At the PET-MAD-S 1.6 (machine-learned potential) level, NbSSe (No. 6) (remark: doubtful: it includes the strain energy of another functional's geometry) shows an energy of mixing from NbSe2 and NbS2 in the R3m structure of -3.053 meV/atom.
According to HSE, Si$_{11}$Sn$_{3}$ (No. 160) has a computed smallest direct gap of 0.809 eV and a hole mass (harmonic mean over directions) of 0.188 m_e.